Calculated properties

Calculations on CsCuS (Cmcm) with DD-r2SCANH with spin-orbit coupling yield an offset of the lowest direct gap above the band gap computed with DD-r²SCANH of 0.25 eV.
Calculations on LiVMo3O12 (P1) with HSE06 yield a calculated band gap of 3.4 eV.